According to PBE, BaHg$_2$Si$_2$Se$_7$ (Pc, no. 7) ((001) in-plane biaxial strain of +3%, no out-of-plane cell relaxation) has an electron effective mass m* of 0.34 m_e.
According to SevenNet-l3i5 (machine-learned potential), Cr$_3$AlB$_4$ (Pmmm, no. 47) (ε_[010] = +3%, uniaxial) has a strain energy per atom of 7.323 meV/atom and a uniaxial stress σ (positive in tension) of 8.996 GPa.
At the PBEsol level, GaAlPSb (R3m, no. 160) shows an a-axis lattice constant of 4.099 Å, a unit cell dimension c of 20.19 Å, a density of 4.230 g/cm³, a mean nearest-neighbor separation of 2.444 Å, a shortest Ga–neighbor distance in the first coordination shell of 2.466 Å and a longest Ga–X distance (X = first-shell neighbor) of 2.636 Å.
At the PET-MAD-S 1.6 (machine-learned potential) level, Cr$_2$Tl (I4/mmm, no. 139) (remark: without LO-TO splitting) shows a highest-frequency Γ mode without LO–TO splitting of 278 cm^-1.
According to PBE, IrPtSi$_2$ (Pmn2$_1$, no. 31) has a DOS within ~0.2 eV of E$_F$ of 0.134 states/eV per atom.
At the PBEsol level, GeZr$_2$SnO$_8$ (Amm2, no. 38) shows a ΔE$_f$ of -2.52 eV per atom.
At the LDA level, In$_5$AlAs$_6$ (P3m1, no. 156) (-2.25% isotropic strain within the (0001) plane) shows a mean in-plane stress σ$_∥$ (positive = tensile) of -3.062 GPa.
According to mBJ, Sr$_2$HfPbO$_6$ (Fm$\bar{3}$m, no. 225) (remark: doubtful) has a direction-averaged hole mass m$_h$ (harmonic mean) of 1.488 m_e.
According to rigid-ion Morse (force field), Sr$_2$ZrTiO$_6$ (I4/m, no. 87) (+1.5% isotropic strain within the (001) plane) has a strain energy per atom of 4.685 meV/atom and a mean in-plane stress σ$_∥$ (positive = tensile) of 3.747 GPa.
At the PET-MAD-S 1.6 (machine-learned potential) level, CsRbSCl$_6$ (P4$_2$/mmc, no. 131) shows a ΔE$_f$ of -1.24 eV per atom.
At the RPBE level, Ba$_2$ZrTiSe$_6$ (P$\bar{3}$m1, no. 164) shows a DOS within ~0.2 eV of E$_F$ of 0.288 states/eV per atom.
According to PBE0@PBE, B4 zinc oxide (ε_[0001] = +1%, uniaxial) has a calculated bandgap energy of 3.14 eV. Experimentally, unstrained ZnO (P63mc) has a band gap of 3.4 eV (298 K).
At the SevenNet-0 (machine-learned potential) level, SnGeSi6 (R3m) (+3.6% biaxial strain in the (0001) plane, other dimensions held) shows a strain energy per atom of 27.91 meV/atom and a mean in-plane stress σ$_∥$ (positive = tensile) of 5.130 GPa.
At the PET-MAD-S 1.6+D3(BJ) (machine-learned potential) level, In2Ga2Se3Te (P3m1) shows a ΔE$_f$ of -0.59 eV per atom.
According to PBE, TaNi$_6$Al (P6$_3$/mmc, no. 194) has a ΔE$_f$ of -0.42 eV per atom.
According to PBE, PbSi$_5$C$_6$ (P3m1, no. 156) (-2.4% isotropic strain within the (0001) plane) has a calculated bandgap energy of 0.00 eV.
According to PET-OMat-S (machine-learned potential), Pb6S5Se (C2/m) has a minimum optical phonon frequency ω$_{min}$ at the Γ point (imaginary modes negative) of 20.98 cm^-1.
At the PBE level, a sheet of PtPdS4 (+3% biaxial strain in its plane) shows an electron effective mass m* of 0.37 m_e.
At the PBEsol level, Hf$_4$AuCu (C2/m, no. 12) (-3% isotropic strain within the (001) plane) shows a volume per atom of 18.5 Å³/atom.
According to PBE, InAgO (Cmme, no. 67) (remark: doubtful) has a DOS within ~0.2 eV of E$_F$ of 0.067 states/eV per atom.
At the PBE level, CoNiAl$_2$ (Cmmm, no. 65) (+0.5% isotropic strain within the (001) plane) shows a volume per atom of 11.9 Å³/atom.
At the PBE level, NaBiO$_2$ (P4mm, no. 99) (external pressure of 5 GPa) shows a relative volume variation of -14.29 %.
At the PBE level, corundum (alumina) ((0001) in-plane biaxial strain of -3.6%, no out-of-plane cell relaxation) shows a direction-averaged hole mass m$_h$ (harmonic mean) of 1.224 m_e, a strain energy per atom of 47.08 meV/atom and a mean in-plane stress σ$_∥$ (positive = tensile) of -25.26 GPa.
According to PET-OMat-S (machine-learned potential), InGaZnO$_4$ (IGZO) (R3m, no. 160) (ε_[0001] = -1%, uniaxial) has a strain energy per atom of 0.611 meV/atom and a uniaxial stress σ (positive in tension) of -1.610 GPa.
According to PBE, Ti2MoVSi4 (Pmm2) (+3% biaxial strain in the (010) plane) has a volume per atom of 15.0 Å³/atom.
At the PBE level, LiAlC (P6$_3$/mmc, no. 194) (remark: without LO-TO splitting) shows a highest-frequency Γ mode without LO–TO splitting of 739 cm^-1.
According to MACE-MPA-0 (machine-learned potential), Ba$_2$AsTaO$_6$ (P4/mmm, no. 123) has a minimum optical phonon frequency ω$_{min}$ at the Γ point (imaginary modes negative) of -406.9 cm^-1.
According to PBE, CoNi$_3$Si$_8$ (Pmmm, no. 47) (+1% isotropic strain within the (001) plane) has a volume per atom of 13.4 Å³/atom.
According to HSE06+D3(BJ), a nanosheet of Ge$_5$SiP$_6$ has an electron affinity χ of 3.66 eV.
According to PBE, Sr2TiSnO6 (I4/m) has an ε(0) of 35.5.
According to PBEsol, IrRuGeSi (Pmn2$_1$, no. 31) has a DOS within ~0.2 eV of E$_F$ of 0.313 states/eV per atom.
At the PBE+U level, Li$_3$Gd$_2$Os (P6$_3$/mmc, no. 194) shows a magnetization M of 2.45 μ_B/atom.